Simulation summary

| compound | space group | method | ε(0) |
|---|---|---|---|
| wurtzite-stannite Cu2ZnGeS4 | Pmn21 | DFT-r2SCAN | 9.8 |